Calculated properties

We ran r2SCAN on CuPd2H2 (I4/mmm) and found that its V/N is 9 A^3/atom.
We ran r2SCAN on PdYGe2 (Immm) and found that its ρ is 7.32 g/cc, its decomposition energy ΔE_d (compound minus competing phases) is 4 meV per atom, its cohesive energy (E_coh) is 4.79 eV/atom and its D(E_F) is 0.33 per eV per atom.
When CaF (P4/nmm) is calculated with vdW-DF3-opt2, the net magnetization is 0.0 μ_B/atom.
When ordered chalcopyrite SnZnP2 is calculated with r2SCAN with independent particles and r2SCAN's gap, where absorption reaches 1 per μm, the E(α = 1 μm⁻¹) is 1.32 eV.